## Al₂O₃ (amorphous, bare surface), surface O atom (bonded to 2 Al; 3.7 Å below the adsorbate-free surface's top heavy atom) beside reacted H2O (split into OH (on Al) and H (on O)), adsorption density 0.90 nm⁻²
r2SCAN+rVV10 results
remark: one small patch, and a learned potential made the glass; other products may be lower
shortest bond length O-Al: 1.69 Å
longest bond length O-Al: 1.70 Å